At the DFT-r2SCAN level, a neutral vacant N site in Hf$_2$(CN$_2$)N$_2$ in P$\bar{3}$m1, #164 (N-rich chemical potential, lattice site 2c, frac. coords. [0, 0, 0.15]) shows a defect formation enthalpy ΔH$_f$ of 3.55 eV.